Simulation summary

When the transition state of the gas-phase reaction CH3CH2SH + Si(OH)3(Si(OH)3) → SiH(OH)3 + Si(OH)3(SCH2CH3) (singlet path; second reactant: a molecular model of an oxygen vacancy, which is an Si-Si bond; surface modeled: silica) is calculated with ωB97X-D3(BJ), the H-S distance (breaking bond) is 1.36 Å, the H-S Mayer bond order (breaking bond) is 0.86, the Si-Si distance (breaking bond) is 2.96 Å, the Si-Si Mayer bond order (breaking bond) is 0.55, the H-Si distance (forming bond) is 2.54 Å and the H-Si Mayer bond order (forming bond) is 0.10.

When the gas-phase TS connecting the reactants CH₃CH₂SH and SiH(OSiH₃)₃ with the products H₂ and Si(OSiH₃)₃(SCH₂CH₃) (singlet path; second reactant: a molecular model of a hydride; surface modeled: silica) is calculated with ωB97X-D3(BJ), the H-S distance (breaking bond) is 1.52 Å, the H-S Mayer bond order (breaking bond) is 0.55, the Si-H distance (breaking bond) is 1.65 Å, the Si-H Mayer bond order (breaking bond) is 0.56, the H-H distance (forming bond) is 1.14 Å and the H-H Mayer bond order (forming bond) is 0.28.

We ran ωB97X-D3(BJ) on the transition state of the gas-phase reaction CH3CH2SH + cyclo[CH2SiH2CH2SiH2] → CH3CH2SSiH2CH2SiH2CH3 (singlet path; second reactant: a molecular model of a carbosilane ring of two Si; surface modeled: a low-k organosilicate) and found that its H-S distance (breaking bond) is 1.77 Å, its H-S Mayer bond order (breaking bond) is 0.36, its Si-C distance (breaking bond) is 2.15 Å, its Si-C Mayer bond order (breaking bond) is 0.56, its H-C distance (forming bond) is 1.30 Å and its H-C Mayer bond order (forming bond) is 0.45.

We ran ωB97X-D3(BJ) on the gas-phase reaction CH3CH2SH + cyclo[CH2SiH2CH2SiH2] → CH3CH2SSiH2CH2SiH2CH3 (second reactant: a molecular model of a carbosilane ring of two Si; surface modeled: a low-k organosilicate) and found that its H-S distance (reacting bond in the first reactant) is 1.34 Å, its H-S Mayer bond order (reacting bond in the first reactant) is 0.97, its Si-C distance (reacting bond in the second reactant) is 1.89 Å, its Si-C Mayer bond order (reacting bond in the second reactant) is 1.03 and its Hirshfeld charge on the Si at the reaction site in the second reactant is 0.34 e.

We ran ωB97X-D3(BJ) on the gas-phase reaction CH3CH2SH + cyclo[NHSiH2NHSiH2] → CH3CH2SSiH2NHSiH2NH2 (second reactant: a molecular model of a silazane ring of two Si; surface modeled: silicon nitride) and found that its H-S distance (reacting bond in the first reactant) is 1.34 Å and its H-S Mayer bond order (reacting bond in the first reactant) is 0.97.